Calculated properties

ZrMo2C2 (R-3m) was studied in r²SCAN, where its ΔE_f equals -0.40 eV atom⁻¹.
Within r²SCAN, CuTa3Hf2C4N2 (R-3m, rhombohedral) is found to have a ΔE_f of -0.84 eV atom⁻¹.
AlTi2TaN4 (P63/mmc) was studied in PBEsol, where its ΔE_f equals -1.54 eV atom⁻¹.
MoHf4Te4 (I4/m, tetragonal) was studied in r²SCAN, where its ΔE_f equals -0.68 eV atom⁻¹.
Within HSE06, V3Si2O8 (Cmce, orthorhombic) is found to have a ΔE_f of -2.77 eV atom⁻¹.
SrBaSb2O6 (R3, rhombohedral) was studied in r²SCAN, where its ΔE_f equals -2.18 eV atom⁻¹.
Within r²SCAN, Cs4Cd6S9 (P1) is found to have a ΔE_f of -0.98 eV atom⁻¹.
Within r²SCAN+rVV10, titanium monosulfide (Pmmn, orthorhombic) is found to have a ΔE_f of -1.61 eV atom⁻¹. Measurements on TiS (P63/mmc) find a formation enthalpy of -65 kcal/mol (298 K).
Within r²SCAN+rVV10, clinopyroxene zinc metasilicate is found to have a ΔE_f of -2.50 eV atom⁻¹. Experimentally, it has a formation enthalpy of -1262 kJ/mol (monoclinic, 298 K).
Within r²SCAN, Ir16Y7AsO48 (Cm, monoclinic) is found to have a ΔE_f of -1.55 eV atom⁻¹.
MgZnGa2Al2Te2Se6 (P-3m1) was studied in r²SCAN+rVV10, where its ΔE_f equals -0.82 eV atom⁻¹.
Ti3HCl5 (P31m, trigonal) was studied in rev-vdW-DF2, where its ΔE_f equals -1.39 eV atom⁻¹.
Mo3HfO8 (P3m1, trigonal) was studied in HSE06, where its ΔE_f equals -2.32 eV atom⁻¹.
AgPt3 (Cmmm, orthorhombic) was studied in r²SCAN, where its ΔE_f equals -0.04 eV atom⁻¹.
Ir2LiSi2 (I4/mmm, tetragonal) was studied in r²SCAN, where its ΔE_f equals -0.70 eV atom⁻¹.
Within r²SCAN+rVV10, Nb12HfSe25 (Pm, monoclinic) is found to have a ΔE_f of -1.00 eV atom⁻¹.
AlNaSiO4 (I-4, tetragonal) was studied in r²SCAN, where its ΔE_f equals -2.96 eV atom⁻¹. Measurements on AlNaSiO4 (phase not stated) find a formation enthalpy of -2092.8 kJ/mol, or -3.0986 eV/atom (298 K).
Within r²SCAN+rVV10, ordered In0.5Ga0.5S (R3m, rhombohedral) is found to have a ΔE_f of -0.69 eV atom⁻¹.
Within HSE06, TcCrYNaO6 (P21, monoclinic) is found to have a ΔE_f of -2.32 eV atom⁻¹.
VAlMgO4 (P4122, tetragonal) was studied in r²SCAN, where its ΔE_f equals -3.00 eV atom⁻¹.
LiNbO3-type magnesium metastannate was studied in r²SCAN, where its ΔE_f equals -2.31 eV atom⁻¹.
Ti4Y3LuO14 (R-3m, rhombohedral) was studied in r²SCAN, where its ΔE_f equals -3.63 eV atom⁻¹.
Pt4La2Ge3P (Pm, monoclinic) was studied in r²SCAN, where its ΔE_f equals -1.06 eV atom⁻¹.
orthorhombic nickel monosilicide (Pnma, orthorhombic) was studied in r²SCAN, where its ΔE_f equals -0.47 eV atom⁻¹. Measurements on NiSi (Pnma) find a formation enthalpy of -89.6 kJ/mol (298 K).
Within HSE06, Zn4PS2Br (Pmn21, orthorhombic) is found to have a ΔE_f of -0.76 eV atom⁻¹.
Tl3Mo4O12 (R-3) was studied in r²SCAN+U, where its ΔE_f equals -1.76 eV atom⁻¹.
Within r²SCAN+rVV10, In3AsSe3 (Pm) is found to have a ΔE_f of -0.57 eV atom⁻¹.
InGeF7 (P-1) was studied in r²SCAN, where its ΔE_f equals -2.69 eV atom⁻¹.
Within r²SCAN, Y3Pd2 (R-3) is found to have a ΔE_f of -0.73 eV atom⁻¹.
Sc3C2 (C2/m, monoclinic) was studied in r²SCAN, where its ΔE_f equals -0.58 eV atom⁻¹.
Within r²SCAN, Sr7EuAg8As8O32 (Cm, monoclinic) is found to have a ΔE_f of -1.81 eV atom⁻¹.
Within r²SCAN+rVV10, Bi2O5 (C2/c, monoclinic) is found to have a ΔE_f of -0.81 eV atom⁻¹.